Q: What does r²SCAN+SOC give for BaIn2Te2Se2 (C2, monoclinic) (remark: doubtful)?
A: The electron band mass is 0.34 m_0.

Task: estimate the DFT (PBEsol) result for Mg2Co3Ga (R-3m, rhombohedral).
Answer: lowest zone-centre optic mode frequency (negative when imaginary) 145.8 cm^-1

Q: What does PET-OMat-S (machine-learned potential) give for Pt7Au (Fm-3m) (remark: without LO-TO splitting)?
A: The highest phonon wavenumber at q = 0 (without LO–TO splitting) is 187 cm^-1.

Q: What does HISS give for K2H2TeS (Cm, monoclinic)?
A: The computed E_gap is 2.1 eV.

Q: What does HSE06 hybrid DFT give for Ba4CaO5 (I4/m, tetragonal)?
A: The formation energy per atom is -2.6 eV atom⁻¹.

Task: estimate the HSE06 hybrid DFT result for SrAg2Se2 (I4/mmm, tetragonal).
Answer: threshold energy for strong absorption (10 per micrometer) 2.533 eV, reflectance R at λ = 589 nm 25.68 %, n at 589 nm 3.030, absorption index k at 589 nm 0.257, n at 193 nm 2.078 and absorption index k at 193 nm 1.695

Task: estimate the optB86b-vdW result for AlB5N6 (P3m1, trigonal) (biaxial ε∥ = +2.25%, (0001) plane).
Answer: computed smallest direct gap 5.244 eV

Task: estimate the DD-RSH-CAM result for spinel Ge2SiN4 (under biaxial strain of +3% in the (111) plane, other dimensions fixed).
Answer: computed smallest direct gap 3.131 eV